Ti2CN [Pmmn, No. 59], neutral titanium vacancy (V_Ti) (next to 2 C and 4 N), supercell of 32 atoms
functional: PBEsol
density of states N(E) averaged over approximately EF ± 0.4 eV: 0.225 states/eV per atom

Ta2SiGe [Imm2, No. 44]
functional: vdW-DF-C09
density of states N(E) averaged over approximately EF ± 0.4 eV: 0.421 states/eV per atom

AlMg [P2/m, No. 10]
functional: r2SCAN
density of states N(E) averaged over approximately EF ± 0.4 eV: 0.405 states/eV per atom

Si4Ge3Sn [P3m1, No. 156], neutral germanium vacancy (V_Ge) (next to 4 Si), supercell of 32 atoms
functional: rSCAN
density of states N(E) averaged over approximately EF ± 0.4 eV: 0.177 states/eV per atom